DFT results

MACE-MPA-0 (machine-learned potential) predicts that RuHfSn$_2$O$_6$ (P4/mmm) (remark: without LO-TO splitting) has a highest Γ-point phonon frequency of 701 cm-1.
PBE gives Ti3Nb2C2N3 (R3m) (+2.25% biaxial strain in the (0001) plane) a lattice strain perpendicular to the (0001) planes of -1.661 %.
PBEsol predicts that Fe4Co5Pd (Cmmm) has a volumetric mass density of 9.047 g/cc, a mean nearest-neighbour distance of 2.409 Å, a lattice constant a of 2.823 Å, a unit-cell parameter b of 4.068 Å, a lattice constant c of 19.96 Å and an avg. NN distance at the Pd site (14 neighbors) of 2.701 Å.
PET-OMat-S (machine-learned potential) gives BiMg$_2$SbN$_4$ (I$\bar{4}$m2) a c$_{11}$ of 244.5 GPa, a c$_{12}$ of 127.1 GPa, a c$_{13}$ of 89.84 GPa, a c$_{33}$ of 200.9 GPa and a c$_{44}$ of -20.47 GPa.
PET-OMat-S (machine-learned potential) gives Sn2Hg2Se3Te (Pmmm) a heat of formation of -0.21 eV/atom.
WC predicts that a sheet of Bi$_2$FeSe$_4$ has a net magnetization of 0.57 μ_B/atom.
PBE predicts that SiGe3O8 (Immm) (-1% biaxial strain in the (001) plane) has an average volume per atom of 9.2 Å^3/atom.
r2SCAN gives Si$_3$Ge$_5$ (Pm) an average volume per atom of 21.7 Å^3/atom.
rVV10 predicts that ZnPb$_2$F$_6$ (I4/mmm) (at 2.5 GPa) has an average volume per atom of 13.8 Å^3/atom.
PBE predicts that Eu$_3$SrO$_4$ (Pm$\bar{3}$m) has a bulk modulus of 92 GPa.
PET-OMat-S (machine-learned potential) predicts that Co$_2$NiSe$_4$ (Fd$\bar{3}$m) (-2% biaxial strain in the (001) plane) has an average volume per atom of 16.9 Å^3/atom.
PET-OMat-S (machine-learned potential) gives SiNbCN (R3m) a heat of formation of -0.20 eV/atom.
PBE0 predicts that Hf$_2$CaSrO$_6$ (Fm$\bar{3}$m) has a calculated bandgap of 6.06 eV.
rigid-ion Morse (force field) predicts that SnZrSrBaO$_6$ (F$\bar{4}$3m) (-1.5% uniaxial strain along [001]) has an average volume per atom of 14.0 Å^3/atom.
PET-MAD-S 1.6 (machine-learned potential) predicts that Cd$_5$S$_2$Se$_2$Te (I4mm) (remark: without LO-TO splitting) has a highest Γ-point phonon frequency of 262 cm-1.
LDA predicts that orthorhombic CoP has a density of states N(E) averaged over approximately E$_F$ ± 0.2 eV of 0.498 states/eV per atom.
SCAN gives B$_3$N$_2$As (Imm2) (remark: doubtful: it includes the strain energy of another functional's geometry) a heat of formation of -0.31 eV/atom.
PBEsol predicts that SnSi$_5$ (I$\bar{4}$m2) has a bulk modulus of 81 GPa.
HSE06@PBE gives MoWTe$_4$ (P$\bar{6}$m2) (+1% biaxial strain in the (0001) plane) a calculated bandgap of 1.10 eV.
r2SCAN gives TaLi$_2$PO$_6$ (R$\bar{3}$) an average volume per atom of 8.9 Å^3/atom.
LDA predicts that hcp Sn (P63/mmc) has a density of states N(E) averaged over approximately E$_F$ ± 0.2 eV of 0.489 states/eV per atom, a mean magnitude of the group velocity on the Fermi surface of 13.32 10⁵ m/s and a relative energy vs. the I4/mmm polymorph of 3.14 meV atom⁻¹.
PBE predicts that Cd4S3Se (Amm2) (+1.5% uniaxial strain along [010]) has a largest Cd–ligand distance in the first coordination shell of 2.668 Å and an average transverse strain of -0.516 %.
GFN1-xTB (tight binding) gives moissanite-6H (SiC) a relative energy vs. the P3m1 polymorph of -4.71 meV atom⁻¹.
As measured, Pd (Fm-3m) has a C44 of 71.73 GPa (fcc, single crystal, 300 K, adiabatic). r2SCAN gives Pd (Fm$\bar{3}$m) a c$_{44}$ of 59.84 GPa.